Simulation summary

## MoReS3Te in Pm
optB88-vdW results
electronic DOS in a window of about ±0.4 eV centered on the Fermi energy: 0.591 states/eV per atom

## Nb3Mo3PbSi in R3
r2SCAN+SOC results
electronic DOS in a window of about ±0.4 eV centered on the Fermi energy: 0.440 states/eV per atom

## Ca2Ni4AlSi3 (calcium nickel aluminum silicide) in C222, Ge_Si center (4-fold site), substituted fraction x = 1/9
r2SCAN results
electronic DOS in a window of about ±0.4 eV centered on the Fermi energy: 0.600 states/eV per atom

## Mg4In3 in P63/m
PBEsol results
electronic DOS in a window of about ±0.4 eV centered on the Fermi energy: 0.403 states/eV per atom